Calculated properties

crystal, symmetry, system, theory, remark, result
α-Al2O3, -, "Te dopant on an O site (Te_{O}), M_tot = 0 μ_B at q = +6, M_tot = 1 μ_B at q = +5", DD-r²SCAN, it has rearranged away from the named sites; the same atoms are lower as another defect; an unsure charge correction; such values missed their lab check, "E_rel (q = +6, from the q = +5 geometry) 1.72 eV; Huang–Rhys factor S for relaxation in charge state +6 from the geometry of charge state +5 43; effective phonon energy ħΩ in charge state +6, along the +6/+5 configuration coordinate 33 meV; E_rel (q = +5, from the q = +6 geometry) 2.40 eV; Huang–Rhys factor S for relaxation in charge state +5 from the geometry of charge state +6 79; effective phonon energy ħΩ in charge state +5, along the +6/+5 configuration coordinate 27 meV"
"SiO2(101) (α-cristobalite, 4.9 single silanols/nm²)", -, "reaction O-H* + B(OMe)3 → O-B(OMe)2* + MeOH (first ligand exchange), simulation box cross-sectional area: 1.63 nm2", HSE06-D3(BJ)//r²SCAN+rVV10, -, "lowest unoccupied eigenvalue of the final-state slab (E_vac = 0, any gas-phase product removed) -1.08 eV"
polar o-ZrO2 with 6.25% of the cations replaced by In and 1.56% of the O sites left vacant as compensation, -, "film orientation (111), biaxial strain 0%, one Zr30In2O63 SQS, switching path: uniform, via tetragonal", r2SCAN, not checked against measurements, "polarisation switching barrier 29.8 meV per formula unit; energy difference between the reversed and initial states at fixed dopant positions 0.8 meV per formula unit; ½ΔP on switching, c-axis component 47.7 μC cm⁻²"
gas-phase dissociative electron attachment e⁻ + Ti(NMe2)3(O2CH) → Ti(NMe2)2(O2CH)⁻ + NMe2, -, -, ωB97M-V//ωB97X-D3(BJ), not checked against measurements; a ground state's spin is unsure, thermodynamic energy threshold E_thr at 0 K 2.56 eV
"Ga adatom on free-standing 1H-WSe2 monolayer with a WSe_3 vacancy cut from the upper face, one W removed with three of its Se neighbours", -, -, r²SCAN+rVV10, not checked against measurements; leaving the opening costs more, energy barrier for passing through the monolayer from its lowest-energy site 0.98 eV
a-In-Ga-O (cation ratio In:Ga = 1:1), -, "O atom (neighbours Ga at 1.90 Å (which has 4 O), Ga at 1.97 Å (3 O), In at 2.13 Å (5 O), In at 2.24 Å (4 O); 3.14 Å from the defect) at an O vacancy holding one H (charge -1; as H on metal; the missing O was bonded to 1 In and 2 Ga; nearest metals Ga at 2.0 Å, Ga at 2.2 Å, In at 2.3 Å, In at 2.8 Å and In at 3.5 Å)", LAK ΔSCF on r²SCAN geometries, "not checked against measurements; a learned potential made the glass; metals trap two of the electrons, and in HSE06 such forms are almost never as stable as charge +1; includes a lasting rearrangement of the glass; without the cell's charged background, about 0.2 eV higher per unit of positive charge", XPS chemical shift ΔEb of the O 1s level relative to its mean in the defect-free film 0.86 eV
a-In-Zn-O (cation ratio In:Zn = 1:5), -, "O atom (bonded to 1 In and 3 Zn; 3.73 Å from the defect) at interstitial H (charge -1; as H on metal; nearest metals Zn at 1.7 Å, Zn at 1.7 Å, Zn at 1.9 Å, Zn at 3.1 Å and Zn at 3.2 Å)", r2SCAN, "such values missed their lab check; a learned potential made the glass; usually not the lowest form at this charge; the sign means little, as η is near 1", ¹⁷O NMR quadrupolar coupling parameter C_Q 0.96 MHz; quadrupolar asymmetry parameter ηQ 1
m-O2Zr, -, "Si dopant on a Zr site paired with a C dopant on an O site (Si_{Zr}–C_{O}), charge +3, spin 1/2, on the O site with 3 Zr at a mean 2.09 Å, about C1 symmetry, nucleus: Si with 4 O at 1.71 to 1.84 Å and 1 C at 1.85 Å, part of the defect, 1.85 Å from the atom with the most spin", DD-PBE0 on HSE06 geometries, -, N↑ − N↓ in the atom's Voronoi cell 0.024 electrons
one Br atom on free-standing graphene with a six-atom hole (one ring), -, where it lands, rev-vdW-DF2 on r²SCAN+rVV10 geometries, -, "net magnetic moment 1 Bohr magnetons; largest opposing on-site moment, absolute value inside the PAW augmentation sphere 0.49 Bohr magnetons; largest local magnetic moment (magnitude, within the PAW sphere) 0.51 Bohr magnetons"
"GaN(10-10), with one NH2 on each top Ga and one H on each top N", -, "reaction NH2* + HCOOH → O2CH* + NH3 (surface group's replacement), 0.99 nm² cell", RPBE//r²SCAN+rVV10, not checked against measurements, "adsorption energy E_ads of the reactant (negative = exothermic) 0.10 eV; overall reaction energy ΔE (isolated reactants → isolated products) -0.34 eV; reaction energy from separated reactants to separated products at the most favorable site found -0.48 eV; energy of the adsorbed products relative to the separated reactants, prior to desorption -0.24 eV; desorption energy of the gas-phase product -0.10 eV"
a-InGaZnO (In:Ga:Zn = 4:2:3), -, "O atom (bonded to 3 In and 1 Ga; 3.38 Å from the defect) at an O vacancy holding one H (charge -1; as H on metal; the missing O was bonded to 1 In, 1 Ga and 2 Zn; nearest metals Zn at 1.6 Å, Ga at 1.7 Å, Zn at 2.0 Å, In at 2.6 Å and Zn at 3.2 Å)", LAK on r²SCAN geometries, "such values missed their lab check; a learned potential made the glass; it may ionize in a larger cell; metals trap two of the electrons, and in HSE06 such forms are almost never as stable as charge +1", ¹⁷O NMR quadrupolar coupling parameter C_Q 1.73 MHz
ordered Sc0.125Al0.875N, "Cm, No. 8", "Sr dopant on an Al site (Sr_{Al}), ordered alloy, Wyckoff position 2a, coordinated by 4 N at an average distance of 1.91 Å, chemical potentials referenced to the elemental phases", r²SCAN with HSE06 band edges, not converged with the cell's size; not checked against measurements, "E_form (EF at midgap) 3.89 eV; energetically most favorable charge state, Fermi level halfway between VBM and CBM -1 e"
an α-In2Se3-type monolayer of In2SeTe2 (Se-In-Te-In-Te from the bottom), -, "the polar form is the one with its fourfold metal below, uniform polarization reversal at fixed lattice", LDA, "not checked against measurements; rough, as the gap is nearly or fully closed; the gap closes away from the polar form, so it's sensitive to the k-mesh", energy barrier to reverse the polar form 45.24 meV per 5-atom cell; switching barrier back from the reversed form 26.37 meV per 5-atom cell
"Si(100)-(2×1), with one Cl on each dimer atom", -, "etch step (*Si)SiCl3 + H2O(g) → *SiH + SiCl3(OH)(g) (H2O breaking the last Si-Si back bond; once the site has reacted with 2 Cl2), 1.18 nm² cell", HSE06-D3(BJ)//r²SCAN+rVV10, r2SCAN+rVV10 missed its lab check on barriers; includes the strain of a crowded layer; may include the relief of strain in an etched pit; the saddle covers only part of the step; the saddle may be that of another motion, reverse barrier height measured from the adsorbed product state 3.79 eV
β-Si3N4(10-10) with surface group densities of 4.5 nm⁻² for NH2 and 4.5 nm⁻² for NH, -, "etch step (*N)3SiF + HF(g) + NH3(g) → (*N)2SiF2 + *NH + NH3(g) (HF breaking the Si-N back bond, with NH3 as the proton's relay), simulation box with 1.32 nm² in-plane area", transition-state theory on rev-vdW-DF2//r²SCAN+rVV10, r2SCAN+rVV10 missed its lab check on barriers, log₁₀[k(25 °C)/s⁻¹] for reaction from the adsorbed complex -8.8; log₁₀[k(250 °C)/s⁻¹] for reaction from the adsorbed complex 0.1; log₁₀[k(600 °C)/s⁻¹] for reaction from the adsorbed complex 4.8
"Ru(0001), with a quarter layer of O in hcp hollows (2×2)", -, "C atom (bonded to 3 C and N; one of 2 alike) of intact adsorbed Mo(NtBu)2(NMe2)2, coverage 0.57 per nm²", r²SCAN+rVV10, -, shortest C–C bond 1.52 Å; upper end of the C–C bond-length range 1.53 Å; bond length d(C-N) 1.52 Å; z − z(top heavy atom of the adsorbate-free surface) 1.9 Å
β-ZrF4(100) surface, -, "reaction Zr* + en(g) → Zr(en)* (en = ethylenediamine) at a top Zr atom (originally bonded to 6 F), periodic surface cell, 1.54 nm² in area", r²SCAN+rVV10, not checked against measurements, ΔE_uptake of the ligand -2.81 eV
gaseous SiI(NMe2), -, name: (dimethylamido)iodosilicon, G0W0@ωB97X-D3(BJ)//ωB97X-D3(BJ), not checked against measurements, "binding energy of occupied level 12, counted from the highest, with levels of like energy grouped 21.0 eV; binding energy of occupied level 13, counted from the highest, with levels of like energy grouped 21.1 eV; binding energy of occupied level 14, counted from the highest, with levels of like energy grouped 23.5 eV; binding energy of occupied level 15, counted from the highest, with levels of like energy grouped 28.4 eV"
"InGaZnO4 (amorphous, quench rate = 3 K/ps)", -, H on metal at an O vacancy holding two H (charge +2), LAK on r²SCAN geometries, "such values missed their lab check, which had only other elements; a learned potential made the glass; some sites include a lasting rearrangement of the glass", "unsigned quadrupolar coupling C_Q of the ²H nucleus, average of 8 sites 0.061 MHz; ²H quadrupole coupling e²qQ/h (C_Q), smallest magnitude among 8 sites 0.030 MHz; max abs(C_Q) for ²H over 8 sites 0.081 MHz; SD (1σ) of abs(C_Q) for ²H over 8 sites 0.016 MHz"
"hydroxylated monoclinic HfO2(-111), with 2.3 terminal OH and 2.3 bridging OH per nm²", -, "reaction O-H* + CoCp(CO)2 → O-Co(CO)2* + CpH (first ligand exchange), 1.31 nm² cell", r²SCAN+rVV10, -, "zero-point correction to E_ads before reaction 0.02 eV; zero-point vibrational contribution to the energy of reaction, from isolated reactants to isolated products -0.06 eV"
"GaN (000-1) surface, 2×2, Ga adatoms, otherwise adsorbate-free", -, "neutral Sc atom on Ga's site, slab model with a 1.05 nm² lateral cell", r²SCAN+rVV10, -, "mean length of the Sc atom's bonds to the host (in an adatom's place) 2.04 Å; average bond length between Sc in the second atomic layer and its host neighbors 2.12 Å; average Sc bond length to host neighbours, 4th atomic layer 2.06 Å; mean bond length ⟨d(Sc–host)⟩ for Sc at a site in the 6th atomic layer 2.06 Å"
a-Ga-Zn-O (cation ratio Ga:Zn = 2:1), -, "H atom (neighbours Ga at 1.72 Å (which has 4 O), Ga at 1.73 Å (3 O); nearest O at 2.73 and 2.81 Å) at an O vacancy holding one H (charge -1; as H on metal; the missing O was bonded to 2 Ga and 1 Zn; nearest metals Ga at 1.8 Å, Ga at 1.9 Å, Ga at 3.1 Å, Ga at 3.1 Å and Zn at 3.3 Å)", HSE06 on r²SCAN geometries, "such values missed their lab check, which had only other elements; a learned potential made the glass; metals trap two of the electrons", NQCC C_Q for ²H 0.076 MHz; quadrupolar asymmetry parameter ηQ 0.19
"fluorinated wurtzite ZnO(10-10) slab, 11.9 F per nm²", -, "surface Zn atom (bonded to 2 O and F, and to 2 Cl of the adsorbate; 1.5 Å below the adsorbate-free surface's top heavy atom) beside reacted ZrCl4 (split into Cl3F2Zr (with F2 from the slab, on O and Zn) and Cl (on Zn)), adsorbed at a surface density of 0.75 × 10¹⁴ per cm²", HSE06 ΔSCF on r²SCAN+rVV10 geometries, "its lab check passed, but had no case like this; the surface is metastable, as it has a lower form; its calibration, in a metal, may not carry over; other products may be lower", BE(Zn 2p3/2) relative to E_vac of the surface prior to adsorption (single-line experimental calibration) 1029.14 eV
AsGa, -, "Se–vacancy pair moving on the As sublattice, path: the lowest for long-range travel, charge -2", r2SCAN, a rival form or path lies close; this method missed its lab check, migration barrier at a hydrostatic volumetric strain of -1.5% 3.081 eV; migration barrier at a hydrostatic volumetric strain of +1.5% 3.213 eV; lowest migration barrier over all orientations under -2% biaxial strain in the (001) plane 2.911 eV; lowest migration barrier over all orientations under +2% biaxial strain in the (001) plane 3.079 eV; lowest migration barrier over all orientations with uniaxial stress along [110] giving -1% strain 3.048 eV; lowest migration barrier over all orientations with uniaxial stress along [110] giving +1% strain 3.082 eV
[TiF(OH)4]²⁻ dianion in the aqueous phase, -, "TBP, 2S+1 = 2", ωB97M-V/SMD//B3LYP-D4 with no outer waters, -, q_IAO(Ti) 1.33 e; IAO atomic charge of the fluorine ligand -0.75 e; mean q_IAO per OH ligand -0.65 e; charge of the most positive hydrogen atom in the intrinsic atomic orbital basis 0.373 e; spin density condensed to the titanium atom 0.96
splitting of surface-bound Ta(NH2)(HI)I4 into surface-bound Ta(NH2)I4 and HI on the nitrogen-terminated (10-11) face of the epsilon phase of TaN, -, -, rev-vdW-DF2, this method puts whole depositions too far uphill, ΔE_rxn (species adsorbed separately) -3.62 eV
N2TaTi, "I4_1/amd, No. 141", "Ga interstitial migration, atomically ordered alloy", RPBE on r²SCAN geometries, not checked against measurements, "activation energy for migration in the [010] direction 1.39 eV; 3D migration barrier 1.68 eV; dissolution energy of Ga at the rate-limiting saddle point (reference: bulk gallium) 10.25 eV; energy cost of the true interstitial over the most stable form, where it replaces a host atom on its site 1.25 eV; interstitial migration energy Em along a path that never takes a substitutional site 0.14 eV"
tetragonal (P42/nmc) Hf0.5Zr0.5O2 with Ta on 12.5% of the cation sites and N on 6.25% of the anion sites, -, "stress-free, one quasi-random Hf14Zr14Ta4O60N4 cell", HSE06, "the same calculation in r2SCAN+rVV10 missed its lab check; the tetragonal cell is distorted, and is tetragonal only on average", "mean static dielectric constant at fixed strain 50.8; smallest principal static relative permittivity, strain-clamped 19.4; intermediate principal low-frequency dielectric constant at constant strain, ionic plus electronic 57.3; largest principal static relative permittivity ε^S 75.8"
Mo(CH2CHCHCH2)3(a) → Mo(CH2CHCHCH2)2(CH2CHCCH2)(a) + H(a) on the Mo(110) surface with a preadsorbed oxygen density of 11.4 atoms/nm², -, slab area 1.75 × 10⁻¹⁴ cm² per cell, optB88-vdW//rev-vdW-DF2, "the same calculation in rev-vdW-DF2 missed its lab check on clean surfaces' barriers; the layer has a lower arrangement that the search missed; the barrier may be far too high, as the path may not begin at the reactant's lowest pose; the layer rearranges into a higher form than its reference, and a lower one may exist", "intrinsic activation energy of the surface step, from the adsorbed reactant 1.40 eV"
"Mg and Si co-doped wurtzite AlN (16.7% and 16.7% of cation sites, respectively)", -, "+2% biaxially strained (0001) film, disorder represented by a single Al32Mg8Si8N48 SQS, concerted polarization flip through the flat-layered hexagonal structure", r2SCAN, not checked against measurements, "polarisation switching barrier 307.1 meV per formula unit; energy difference between the reversed and initial states at fixed dopant positions 1.2 meV per formula unit; ½ΔP on switching, c-axis component 125.1 μC cm⁻²"
cobalt on Al sites in the RuAl(110) / Ta-terminated WC-type TaN(0001) coincidence interface, -, "one impurity atom per 1.51 nm², near-coincidence match of 6:10 surface cells, in-plane rotation 24.7°, misfit accommodated by straining TaN 1.6% and -0.5%", RPBE, "the same calculation in r2SCAN missed its lab check; an idealized interface, with no sites tried inside the TaN; the conductor would break within itself first", "Δ(2γ_int) per solute atom in the Rice-Wang model, solute on the TaN fracture surface (negative = embrittling) 1.51 eV"
"Ir(100) slab, initially bare, with O surface coverage of 3.4 atoms per square nanometre", -, "periodic surface cell, 1.18 nm² in area", r²SCAN+rVV10, -, number of broken back bonds per cell 0